compound; symmetry; functional; result
monoclinic PtRhNi2W; P21/m; r2SCAN; maximum ρλ over the transport axes 29.3 ×10⁻¹⁶ Ω m²
BaAg6Zn2; P4/mmm; r2SCAN; maximum ρλ over the transport axes 15.6 ×10⁻¹⁶ Ω m²
tetragonal RuO2F2; P41212; r2SCAN; maximum ρλ over the transport axes 67.5 ×10⁻¹⁶ Ω m²
MnFe14Si; Cmmm; r2SCAN; "maximum ρλ over the transport axes 14.3 ×10⁻¹⁶ Ω m²; spin polarization of the current 41 %"
tetragonal InNbCo2; P4/mmm; r2SCAN; maximum ρλ over the transport axes 127 ×10⁻¹⁶ Ω m²
orthorhombic NiNbP2; Pnma; r2SCAN; maximum ρλ over the transport axes 31.4 ×10⁻¹⁶ Ω m²
hexagonal Ag2La; P6/mmm; r2SCAN; maximum ρλ over the transport axes 17.7 ×10⁻¹⁶ Ω m²
tetragonal Pd2LaP2; P4/nmm; r2SCAN; maximum ρλ over the transport axes 51.1 ×10⁻¹⁶ Ω m²
hexagonal ZnNi3Zr2; P63/mmc; r2SCAN; maximum ρλ over the transport axes 13.5 ×10⁻¹⁶ Ω m²
La2Pd6BAs; R-3m; r2SCAN; maximum ρλ over the transport axes 34.2 ×10⁻¹⁶ Ω m²
Ca4Ag2O; I4/mmm; r2SCAN; maximum ρλ over the transport axes 116 ×10⁻¹⁶ Ω m²
tetragonal Zn2NiV; P4mm; r2SCAN; maximum ρλ over the transport axes 25.2 ×10⁻¹⁶ Ω m²
orthorhombic Ru3HfSc2Ge3; Amm2; r2SCAN; "maximum ρλ over the transport axes 144 ×10⁻¹⁶ Ω m²; spin polarization of the current 2 %"
HgCrIrO6; C2; r2SCAN; maximum ρλ over the transport axes 260 ×10⁻¹⁶ Ω m²
trigonal Zn2Pt2LaSr; P-3m1; r2SCAN; maximum ρλ over the transport axes 18.5 ×10⁻¹⁶ Ω m²
orthorhombic Sc4NCl6; Pbam; r2SCAN; maximum ρλ over the transport axes 459 ×10⁻¹⁶ Ω m²